DFT results

Calculations on the point defect Re_Mg in NaCl-type MgSe (1/16 substitution) with WC yield a total magnetization of the cell of 1.053 μB and a highest spin moment of any atom of 0.836 μB.

Calculations on a neutral Li vacancy in Na2Li2ZrO4 (C2/m) (27-atom cell, from the pure elements) with SCAN+rVV10 (remark: doubtful: it includes the strain energy of another functional's geometry) yield a defect formation enthalpy ΔHf of 4.7 eV.

Calculations on CaNi3Cu2 (P6/mmm) with HSE06 hybrid DFT yield an electronic DOS in a window of about ±0.4 eV centered on the Fermi energy of 0.422 states/eV per atom.

Calculations on CsTl2NbTe2Se2 (Fmm2) with GGA-PBEsol yield a volume per atom of 35 Å³/atom.

Calculations on the neutral point defect V_Au in NiAuIn4 (P4/mmm) (relative to the pure elements, supercell of 24 atoms) with r2SCAN meta-GGA yield a defect formation enthalpy ΔHf of 1.3 eV.

Calculations on the point defect W_Ta in Ta2CoAl3 (R-3m) (1/8 substitution) with vdW-DF3-opt2 yield a ΔE_sub of 0.4 eV.

With MACE-MPA-0 (machine-learned potential), we obtain for a neutral Zn-on-Pt antisite in Pt2CuZn (P4/mmm) (32-atom cell, from the pure elements) a defect formation enthalpy ΔHf of 0.1 eV.

Calculations on the (10-10) MgScGa surface (P-62m) (thickness t = 12.0 Å) with HSE06 hybrid DFT yield a WF of 3.5 eV.

With HSEsol, we obtain for the (110) Fr2Se surface (Fm-3m) (thickness t = 14.9 Å) a calculated electronic band gap of 1.8 eV.

With HSE06 hybrid DFT, we obtain for Cd substituting for Ge in chalcopyrite ZnGeP2 (I-42d) (12.5% Cd) a calculated widest band gap in the vicinity of the Fermi level of 1.465 eV and a calculated energy gap between occupied and unoccupied states of 0.000 eV. Experiment gives undoped ZnGeP2 (chalcopyrite, I-42d) a band gap of 2.2 eV (298 K).

With mBEEF, we obtain for MgPd2As (Cmcm) (remark: doubtful: it includes the strain energy of another functional's geometry) an E_form of -0.7 eV/atom.

Calculations on the neutral point defect V_O (site 4 of 6) in WTi3O8 (Pmm2) (24 atoms/cell) with GGA-PBEsol yield a total magnetization of the cell of 0.000 μB and a highest spin moment of any atom of 0.000 μB.

With r2SCAN meta-GGA, we obtain for the (100) MgH2OCl2 surface (Pnma) (thickness t = 13.2 Å) a calculated electronic band gap of 5.7 eV.

With DD-RSH-CAM, we obtain for the point defect F_O (6-fold site) in Ba2HoTaO6 (I4/m) (16.7% F doping) a calculated energy gap between occupied and unoccupied states of 0.000 eV.

Calculations on the (110) MgRh3In2 surface (P4/mmm) (thickness t = 4.5 Å) with r2SCAN meta-GGA yield a surface energy γ of 1.5 J m⁻².

With HSE06 hybrid DFT, we obtain for Sr4Ag3AuBi4 (P-43m) a bulk modulus K of 42 GPa.